Calculated properties

## cubic AgAl₂Co [Fm3̄m]
DFT-LDA results
remark: doubtful: it includes the strain energy of another functional's geometry
formation energy: -0.20 eV per atom

## tetragonal DyPtSb [I4̄m2], [001] axis strained uniaxially by +1%
DFT (PBEsol) results
density of states within about 0.4 eV of the Fermi level: 1.768 states/eV per atom
largest spin moment on one atom: 4.711 μB
energy relative to the unstrained cell: 0.739 meV/atom
uniaxial stress, positive in tension: 1.137 GPa

## orthorhombic SSc₄ [Cmce]
r2SCAN meta-GGA results
volume: 23.3 Å³ per atom

## Hf2V3Os [R-3m]
r2SCAN meta-GGA results
remark: doubtful: the average over energy may be far from the value at the Fermi level itself, and can even change the other way
density of states within about 0.2 eV of the Fermi level: 0.979 states/eV per atom

## Sc2AgZn [Cmcm]
PET-OMat-S (machine-learned potential) results
volume: 19.6 Å³ per atom

## tetragonal CCl₆TeZn₆ [P4/mmm]
r2SCAN meta-GGA results
density of states within about 0.4 eV of the Fermi level: 0.169 states/eV per atom

## monoclinic CH₇N₇O₄ [Pc]
DD-r2SCANH results
computed band gap: 5.97 eV

## orthorhombic MoNb₃Si₂ [Fmm2]
DFT (PBEsol) results
density of states within about 0.2 eV of the Fermi level: 0.851 states/eV per atom